## the gas-phase ion-pair formation e⁻ + GeH2(AsH3) → GeH(AsH3)⁺ + H⁻ + e⁻
r2SCAN-D4//ωB97X-D3(BJ) results
remark: not checked against measurements
0 K thermochemical threshold energy: 9.10 eV

## gas-phase dissociative ionization e⁻ + As(tBu) → As⁺ + tBu + 2 e⁻
PBE0-D3(BJ)//ωB97X-D3(BJ) results
remark: not checked against measurements; an atom's spin-orbit lowering may be too small
0 K thermochemical threshold energy: 11.85 eV

## gas-phase dissociative ionization e⁻ + Mo(NtBu)(NMe2) → Mo(NtBu) + NMe2⁺ + 2 e⁻
PBE0-D3(BJ)//ωB97X-D3(BJ) results
remark: not checked against measurements; a ground state's spin is unsure; the ion is taken intact, though it has a lower isomer
0 K thermochemical threshold energy: 12.39 eV

## the gas-phase ion-pair formation e⁻ + InCl3(thf) → InCl2(thf)⁺ + Cl⁻ + e⁻, thf: tetrahydrofuran
PBE0-D3(BJ)//ωB97X-D3(BJ) results
remark: not checked against measurements
0 K thermochemical threshold energy: 7.14 eV

## the gas-phase dissociative electron attachment e⁻ + RhH2F → RhHF + H⁻
CCSD(T)//ωB97X-D3(BJ) results
remark: not checked against measurements; a species has a lower, rearranged form
0 K thermochemical threshold energy: 2.11 eV

## gas-phase dissociative electron attachment e⁻ + HfCp2Cl2 → HfCpCl2 + Cp⁻
ωB97M-V//ωB97X-D3(BJ) results
remark: not checked against measurements
0 K thermochemical threshold energy: 2.23 eV

## electron-induced dipolar dissociation of gaseous RuF(CO) into F⁻ and Ru(CO)⁺
r2SCAN-D4//ωB97X-D3(BJ) results
remark: not checked against measurements
0 K thermochemical threshold energy: 8.93 eV

## gas-phase dissociative ionization e⁻ + GeH3(SMe) → GeH2(SMe)⁺ + H + 2 e⁻
B2GP-PLYP-D3(BJ)//ωB97X-D3(BJ) results
remark: not checked against measurements
0 K thermochemical threshold energy: 10.31 eV

## electron-induced dipolar dissociation of gaseous TaFCl into F⁻ and TaCl⁺
B2GP-PLYP-D3(BJ)//ωB97X-D3(BJ) results
remark: not checked against measurements; a ground state's spin is unsure
0 K thermochemical threshold energy: 10.73 eV

## gas-phase dissociative ionization e⁻ + ZrF4(NMe3) → ZrF3(NMe3)⁺ + F + 2 e⁻
B2GP-PLYP-D3(BJ)//ωB97X-D3(BJ) results
remark: not checked against measurements
0 K thermochemical threshold energy: 12.26 eV

## the gas-phase dissociative ionization e⁻ + CHCl=CHCl → CHClCH + Cl⁺ + 2 e⁻, parent molecule: (Z)-1,2-dichloroethylene
ωB97M-V//ωB97X-D3(BJ) results
0 K thermochemical threshold energy: 17.05 eV

## gas-phase ion-pair formation e⁻ + P(vinyl)2 → P(vinyl)⁻ (rearranged) + C2H3⁺ + e⁻
PBE0-D3(BJ)//ωB97X-D3(BJ) results
remark: not checked against measurements
0 K thermochemical threshold energy: 11.15 eV

## gas-phase dissociative electron attachment e⁻ + MoCp(OH) → Mo(OH) + Cp⁻
CCSD(T)//ωB97X-D3(BJ) results
remark: not checked against measurements; some of this molecule's thresholds have a large triples correction
0 K thermochemical threshold energy: 2.44 eV

## Be⁺ + S⁻ ion-pair channel in gas-phase electron–BeS collisions
CCSD(T)//ωB97X-D3(BJ) results
remark: not checked against measurements
0 K thermochemical threshold energy: 10.44 eV

## WFCl₃ + F⁺ + 2e⁻ channel in the electron ionization of gas-phase WF₂Cl₃
B2GP-PLYP-D3(BJ)//ωB97X-D3(BJ) results
remark: not checked against measurements
0 K thermochemical threshold energy: 21.98 eV

## gas-phase dissociative ionization e⁻ + TaF5(NCMe) → TaF5⁺ + MeCN + 2 e⁻, NCMe: acetonitrile
ωB97M-V//ωB97X-D3(BJ) results
remark: not checked against measurements
0 K thermochemical threshold energy: 14.35 eV